Cd1 Hg4 Se2 Te3 (space group I-4m2, No. 119); r2SCAN meta-GGA (remark: without LO-TO splitting); top optical phonon 156 cm-1
CdHg3Te4 (space group I-42m); HSE06 hybrid DFT; energy of formation -0.35 eV/atom
As3 Hf2 Mg2 Pt4 Sb1 (space group C2, No. 5); optPBE-vdW; calculated band gap 0.00 eV
Cd1 Te2 Zn1 (space group Aem2, No. 39); r2SCAN meta-GGA; volume 31.7 Å³/atom